Al8Te4SeS3, neutral Se-on-Te antisite (site 1 of 2) in a sheet, 32-atom cell
functional: DFT (PBEsol)
remark: doubtful
ionization potential: 5.09 eV

orthorhombic palladium disulfide, two-dimensional structure, 1-layer slab
functional: rev-vdW-DF2
electron affinity: 4.47 eV